Crystal, Symmetry, Case, Functional, Remark, Calculated energy gap between occupied and unoccupied states [eV]
CdHgSTe, #156, "neutral Cd vacancy (V_Cd), biaxial ε∥ = +0.8%, (0001) plane in the ordered lattice's basis, cell size 36 atoms", SCAN, -, 0.000
MgGeN2, P3m1, "In substituting for Ge, 1 in 9", LDA, "doubtful: the moment doesn't fit the electron count, so bands are partly filled on this k-mesh", 0.000
Mg2Si, Fm-3m, -, PBEsol, -, 0.115
Pb3Sn2S5, #12, -, r2SCAN, -, 0.188
TiSn2Se6, P-3m1, "neutral Sn-on-Ti antisite, 36-atom cell", HSEsol, -, 0.100
In2GaPAs2, Imm2, -, PBEsol+D3(BJ), -, 0.021
SnSi7, Cm, "Ga substituting for Si (site 1 of 7), 7.14% Ga", PBEsol, -, 0.000
In6P4SbAs, #3, "Pb incorporated on the In sublattice (Pb_In) (next to 1 As, 2 P and 1 Sb), substituted fraction x = 1/12", r2SCAN, -, 0.000
ordered InSb0.75As0.25, #215, "Se incorporated on the As sublattice (Se_As), substituted fraction x = 1/4", LDA, -, 0.000
beta-InSe, #194, "neutral In vacancy (V_In), 32-atom supercell", HSE06, -, 0.000
Ge2Si, #31, "neutral Si vacancy (V_Si) (site 1 of 2), 24-atom supercell", mBJ, -, 0.000
sillimanite (Al2SiO5), -, "Cr incorporated on the Si sublattice (Cr_Si), substituted fraction x = 1/4", PBEsol, -, 1.129
ordered In0.5Al0.5As, #160, "Sn incorporated on the As sublattice (Sn_As) (next to 1 Al and 3 In), dopant: Sn, 12.5%", PBE, -, 0.000
ordered Si0.5Ge0.5, #44, "Sb incorporated on the Ge sublattice (Sb_Ge), substituted fraction x = 1/16", RPBE, -, 0.000
In3GaSe2S2, #160, "neutral In vacancy (V_In) (next to 1 Ga and 3 S), 32-atom supercell", LDA, -, 0.000
ordered In0.4Ga0.6As, #160, "neutral interstitial In (In_i), 30-atom supercell", PBE, -, 0.000